Calculated properties

Formula, Symmetry, System, Theory, Remark, Result
cubic Ge, Fd-3m, "Ge PKA, PKA bonded to 4 Ge, 144-atom supercell, T = 0 K, recoil about 3° off [-1-1-1] and 69° from the direction to a bonded neighbor, impact parameter 2.1 Å with the Ge atom 4.2 Å ahead, single trajectory at a PKA energy of 9.95 eV", r2SCAN molecular dynamics, -, distance of the struck atom from its site (at 5.19 fs) 0.27 Å; distance of the struck atom from its site (at 9.67 fs) 0.49 Å; distance of the struck atom from its site (at 11.96 fs) 0.60 Å; distance of the struck atom from its site (at 19.09 fs) 0.93 Å; distance of the struck atom from its site (at 26.62 fs) 1.27 Å; distance of the struck atom from its site (at 40.15 fs) 1.83 Å
cubic MgO, Fm-3m, "Mg PKA, 184-atom simulation box at 0 K, one trajectory at recoil energy 97.2 eV, 6 bonded O neighbours, knock-on along [-0.1 0.11 -1] at 8° to the direction towards one of them, O atom 2.1 Å forward along the recoil axis and 0.3 Å off it", r2SCAN molecular dynamics, -, distance of the struck atom from its site (at 34.62 fs) 3.06 Å; distance of the struck atom from its site (at 51.58 fs) 3.47 Å; distance of the struck atom from its site (at 77.66 fs) 3.80 Å; distance of the struck atom from its site (at 114.4 fs) 4.12 Å; distance of the struck atom from its site (at 170.72 fs) 3.93 Å; distance of the struck atom from its site (at 258.21 fs) 4.40 Å
Al2O3, -, "O PKA, corundum structure, PKA coordinated by 4 Al, 190-atom supercell at 0 K, recoil direction [-0.57 1 -0.43 -0.25], 48° from the direction to a bonded neighbor, impact parameter 1.1 Å with the O atom 4.5 Å ahead, single trajectory, PKA energy 32.6 eV", r2SCAN molecular dynamics, -, distance of the struck atom from its site (at 27.89 fs) 3.48 Å; distance of the struck atom from its site (at 42.28 fs) 3.98 Å; distance of the struck atom from its site (at 63.4 fs) 4.03 Å; distance of the struck atom from its site (at 92.27 fs) 4.45 Å; distance of the struck atom from its site (at 140.02 fs) 4.27 Å; distance of the struck atom from its site (at 211.27 fs) 4.35 Å
Si3N4, -, "N PKA, one simulation in a 182-atom β-Si3N4 cell at 0 K, 20.6 eV transferred to an atom outside the threefold axes with 3 bonds to Si, driving it away from one partner approx. 3° off their bond line, 54° from the direction of a bonded neighbour, polar angle 93° from c, N atom at forward distance 4.2 Å and lateral offset 0.2 Å", r2SCAN molecular dynamics, -, distance of the struck atom from its site (at 25.78 fs) 2.51 Å; distance of the struck atom from its site (at 38.85 fs) 3.19 Å; distance of the struck atom from its site (at 59.57 fs) 3.72 Å; distance of the struck atom from its site (at 87.08 fs) 4.33 Å; distance of the struck atom from its site (at 132.52 fs) 3.76 Å; distance of the struck atom from its site (at 195.56 fs) 3.62 Å
cubic Si, Fd-3m, "Si PKA, PKA bonded to 4 Si, 144-atom supercell, T = 0 K, recoil about 3° off [100] and 52° from the direction to a bonded neighbor, impact parameter 1.9 Å with the Si atom 1.4 Å ahead, single trajectory at a PKA energy of 15.7 eV", r2SCAN molecular dynamics, -, distance of the struck atom from its site (at 36.44 fs) 2.89 Å; distance of the struck atom from its site (at 57.27 fs) 3.70 Å; distance of the struck atom from its site (at 81.84 fs) 3.69 Å
hexagonal AlN, P6_3mc, "N PKA, wurtzite-type, 192-atom supercell at 0 K, one trajectory, recoil atom 4-fold coordinated by Al, launched with 22.6 eV along [0.45 -1 0.55 0.56], 32° from head-on with a bonding partner, Al atom 1.6 Å along the launch line and 1.0 Å off it", r2SCAN molecular dynamics, -, distance of the struck atom from its site (at 2.55 fs) 0.44 Å; distance of the struck atom from its site (at 3.84 fs) 0.65 Å; distance of the struck atom from its site (at 5.17 fs) 0.83 Å; distance of the struck atom from its site (at 8.28 fs) 1.17 Å; distance of the struck atom from its site (at 12.12 fs) 1.50 Å; distance of the struck atom from its site (at 17.6 fs) 1.92 Å
cubic ordered Si0.5Ge0.5, F-43m, "Ge PKA, 144-atom simulation box at 0 K, one trajectory at recoil energy 22.6 eV, 4 bonded Si neighbours, knock-on along [-0.2 -1 -0.57] at 29° to the direction towards one of them, Si atom 2.1 Å forward along the recoil axis and 1.2 Å off it", r2SCAN molecular dynamics, -, distance of the struck atom from its site (at 58.34 fs) 2.88 Å; distance of the struck atom from its site (at 88.66 fs) 3.39 Å; distance of the struck atom from its site (at 133.68 fs) 3.64 Å; distance of the struck atom from its site (at 198.27 fs) 3.54 Å; distance of the struck atom from its site (at 295.5 fs) 1.97 Å; distance of the struck atom from its site (at 444.08 fs) 0.99 Å
HfO2, -, "recoiling O atom, monoclinic baddeleyite structure, axes a < b < c, β = 99°, bonded to 4 Hf, 192-atom cell at 0 K, kicked along [0.99 -1 -0.94], 71° from pointing at a bonded neighbour, on a line that passes 0.1 Å from the O atom 3.6 Å ahead, one trajectory after a recoil of 14.3 eV", r2SCAN molecular dynamics, "may be off, as a trajectory didn't conserve energy well", distance of the struck atom from its site (at 2.58 fs) 0.34 Å; distance of the struck atom from its site (at 4.34 fs) 0.56 Å; distance of the struck atom from its site (at 6.15 fs) 0.78 Å; distance of the struck atom from its site (at 9.01 fs) 1.12 Å; distance of the struck atom from its site (at 13.26 fs) 1.56 Å; distance of the struck atom from its site (at 18.42 fs) 1.99 Å
SiO2, -, "O PKA, α-quartz form, 0 K, 180-atom system, one knock-on event transferring 22.6 eV in the [-0.02 0.02 0.01 -1] direction to an atom with 2 bonded Si neighbours, aimed 43° away from one, initial line of flight missing the Si site 1.2 Å ahead by 1.1 Å", r2SCAN molecular dynamics, -, distance of the struck atom from its site (at 27.8 fs) 2.91 Å; distance of the struck atom from its site (at 41.33 fs) 3.51 Å; distance of the struck atom from its site (at 64.57 fs) 3.80 Å; distance of the struck atom from its site (at 93.65 fs) 3.70 Å; distance of the struck atom from its site (at 141.48 fs) 3.80 Å; distance of the struck atom from its site (at 208.79 fs) 3.92 Å
cubic C, Fd-3m, "C PKA, PKA bonded to 4 C, 184-atom supercell, T = 0 K, recoil about 3° off [110] and 37° from the direction to a bonded neighbor, impact parameter 0.1 Å with the C atom 2.5 Å ahead, single trajectory at a PKA energy of 61.6 eV", r2SCAN molecular dynamics, -, distance of the struck atom from its site (at 2.15 fs) 0.66 Å; distance of the struck atom from its site (at 3.27 fs) 0.96 Å; distance of the struck atom from its site (at 4.9 fs) 1.38 Å; distance of the struck atom from its site (at 7.16 fs) 1.83 Å; distance of the struck atom from its site (at 10.89 fs) 2.27 Å; distance of the struck atom from its site (at 16.48 fs) 2.87 Å
cubic SiC, F-43m, "C PKA, 27.1 eV transferred to an atom coordinated to 4 Si, single event, 184 atoms per cell, 0 K, initial momentum along [0.75 0.4 1], 54° off the direction to a bonded atom, C lying 2.9 Å downrange at a lateral offset of 1.0 Å", r2SCAN molecular dynamics, -, distance of the struck atom from its site (at 23.74 fs) 3.36 Å; distance of the struck atom from its site (at 36.39 fs) 4.28 Å; distance of the struck atom from its site (at 55.94 fs) 4.82 Å; distance of the struck atom from its site (at 82.42 fs) 4.80 Å; distance of the struck atom from its site (at 121.81 fs) 5.09 Å; distance of the struck atom from its site (at 181.83 fs) 5.80 Å